[PET-OMat-S (machine-learned potential)] Ga2AlInO6 (space group R3), -3% biaxial (0001) strain at constant perpendicular cell length: ΔE vs. the undeformed cell = 31.10 meV atom⁻¹, mean in-plane normal stress in the tension-positive convention = -17.02 GPa
[rev-vdW-DF2] GeSb2SeTe3 (space group Cm), -2% biaxial strain in the (010) plane: ΔE vs. the undeformed cell = 5.716 meV atom⁻¹, mean in-plane normal stress in the tension-positive convention = -1.593 GPa
[PET-OMat-S (machine-learned potential)] Mn6IrPt (space group P-6m2), +0.5% biaxial strain in the (0001) plane: ΔE vs. the undeformed cell = 0.681 meV atom⁻¹, mean in-plane normal stress in the tension-positive convention = 1.836 GPa
[DFT-LDA] hexagonal boron nitride, -1.5% equibiaxial strain in (0001): ΔE vs. the undeformed cell = 14.44 meV atom⁻¹, mean in-plane normal stress in the tension-positive convention = -18.27 GPa
[rev-vdW-DF2] Ge2SbGaTe5 (space group P3m1), -4.5% biaxial strain in the (0001) plane, other dimensions held: ΔE vs. the undeformed cell = 40.27 meV atom⁻¹, mean in-plane normal stress in the tension-positive convention = -5.526 GPa
[DFT (PBE)] ordered Si0.5Ge0.5 (space group P6_3mc), -4.5% equibiaxial strain in (0001): ΔE vs. the undeformed cell = 58.18 meV atom⁻¹, mean in-plane normal stress in the tension-positive convention = -9.891 GPa
[GFN1-xTB (tight binding)] ordered Ge0.25Si0.75 (space group C2), -3% equibiaxial strain in (001): ΔE vs. the undeformed cell = 17.48 meV atom⁻¹, mean in-plane normal stress in the tension-positive convention = -3.974 GPa
[Stillinger-Weber (force field)] ordered Hg0.5Zn0.5Te (space group R3m), +1.5% [1-100]/[0001] shear strain: ΔE vs. the undeformed cell = 0.306 meV atom⁻¹, shear stress = 0.213 GPa
[Stillinger-Weber (force field)] wurtzite ZnSe (space group P63mc), +1% biaxial strain in the (0001) plane: ΔE vs. the undeformed cell = 1.575 meV atom⁻¹, mean in-plane normal stress in the tension-positive convention = 1.133 GPa
[SevenNet-l3i5 (machine-learned potential)] Cd4HgTe5 (space group Imm2), +1.5% uniaxial strain along [100], other dimensions held: ΔE vs. the undeformed cell = 1.349 meV atom⁻¹, axial stress under uniaxial loading (tensile positive) = 0.778 GPa
[MACE-MPA-0+D3(BJ) (machine-learned potential)] InAlAsBi (space group Pmm2), +2.4% [010]/[001] shear strain: ΔE vs. the undeformed cell = 1.112 meV atom⁻¹, shear stress = 0.490 GPa
[PBEsol+D3] CdS (space group P63/mmc), +3% biaxial strain in the (11-20) plane, other dimensions held: ΔE vs. the undeformed cell = 20.64 meV atom⁻¹, mean in-plane normal stress in the tension-positive convention = 5.167 GPa
[DFT-LDA] rocksalt gallium nitride (space group Fm-3m), uniaxial strain ∥ [111]: +1.6%: ΔE vs. the undeformed cell = 3.787 meV atom⁻¹, axial stress under uniaxial loading (tensile positive) = 8.298 GPa
[EAM (force field)] Ti3Al5 (space group Pmmm), +2% equibiaxial strain in (010): ΔE vs. the undeformed cell = 2.699 meV atom⁻¹, mean in-plane normal stress in the tension-positive convention = 1.147 GPa
[DFT (PBEsol)] BiSb3Te6, sheet, +3% biaxial strain in its plane: ΔE vs. the undeformed cell = 12.30 meV atom⁻¹, average in-plane stress σ2D (+ tensile, − compressive) = 2.005 N/m
[DFT-LDA] arsenic triselenide, 2D slab, εxx = +2.4%, other strain components zero, x ∥ shortest lattice vector: ΔE vs. the undeformed cell = 3.630 meV atom⁻¹, uniaxial stress (tension positive) = 1.589 N/m
[DFT (PBEsol)] BaSrHf2O6 (space group Fm-3m), +1.6% equibiaxial strain in (110) (remark: doubtful): ΔE vs. the undeformed cell = 7.129 meV atom⁻¹
[PBE+D3(BJ)] cinnabar-type mercury selenide (space group P3_221), -1% equibiaxial strain in (0001): ΔE vs. the undeformed cell = 0.700 meV atom⁻¹, mean in-plane normal stress in the tension-positive convention = -0.421 GPa
[PET-OMat-S (machine-learned potential)] Al3AsSb2 (space group Imm2), +2.4% biaxial strain in the (001) plane, other dimensions held: ΔE vs. the undeformed cell = 11.68 meV atom⁻¹, mean in-plane normal stress in the tension-positive convention = 2.648 GPa
[Stillinger-Weber (force field)] ordered Cd0.5Zn0.5S (space group P3m1), -2% equibiaxial strain in (11-20): ΔE vs. the undeformed cell = 8.715 meV atom⁻¹, mean in-plane normal stress in the tension-positive convention = -3.218 GPa
[DFT (PBEsol)] TiVO4 (space group I41md), +2.25% biaxial strain in the (001) plane, other dimensions held (remark: doubtful): ΔE vs. the undeformed cell = 14.01 meV atom⁻¹
[DFT (PBEsol)] anatase-type tin dioxide, +1.2% equibiaxial strain in (001): ΔE vs. the undeformed cell = 2.626 meV atom⁻¹, mean in-plane normal stress in the tension-positive convention = 2.722 GPa
[PET-OMAD-S (machine-learned potential)] TaWAs2 (space group Pmm2), uniaxial strain ∥ [001]: -0.5%: ΔE vs. the undeformed cell = 0.197 meV atom⁻¹, axial stress under uniaxial loading (tensile positive) = -0.805 GPa
[DFT (PBE)] Li2TaNbO6 (space group R3), +3.6% equibiaxial strain in (0001): ΔE vs. the undeformed cell = 16.31 meV atom⁻¹, mean in-plane normal stress in the tension-positive convention = 6.505 GPa